{"formula": "Nb3TeI7", "sg": "P3m1, trigonal", "case": "H interstitial defect", "xc": "the study of a defect (r²SCAN+rVV10, against HSE06's band edges)", "mid-gap defect formation energy in the most favourable chemical-potential limit [eV]": 1.32, "E_f(H_i⁺, EF = E_VBM) [eV]": 0.46}